Formula; Case; Method; Remark; Result
non-crystalline In-Ga oxide of metal composition In:Ga = 1:5; Ga atom (bonded to 4 O at 1.81 to 1.89 Å), defect-free, melt-quenched sample 7; r2SCAN meta-GGA; "such values missed their lab check; a learned potential made the glass"; "quadrupole coupling C_Q of ⁷¹Ga 33.4 MHz; field-gradient asymmetry η 0.35"
amorphous Ga-Zn oxide (Ga:Zn = 5:1); "Ga atom (bonded to 5 O; 3.36 Å from the defect) at an O vacancy holding one H (charge -1; as H on metal; the missing O was bonded to 3 Ga and 1 Zn; nearest metals Ga at 1.6 Å, Ga at 1.7 Å, Ga at 2.3 Å, Zn at 2.6 Å and Ga at 3.4 Å)"; HSE06 on r²SCAN geometries; "such values missed their lab check; a learned potential made the glass; metals trap two of the electrons"; quadrupole coupling C_Q of ⁷¹Ga -11.2 MHz